Computed values

compound; space group; system; method; remark; relative reduction in κ_ph (300 K) [%]; Δ(1/κ) at 300 K [m K/kW]
4H-SiC; P63mc; Ca on Si's site, 4H polytype, quasi-cubic (k) Si site, charge -2, no free-carrier scattering, 1e20 defects/cm³, averaged over directions; HSE06 (partly with r²SCAN force constants) + T-matrix and Boltzmann transport; "the same calculation in r2SCAN missed its lab check on dopants that give free carriers; the defect's scattering is probably a little low; from a small supercell, whose images affect the defect strongly"; 59; 3.1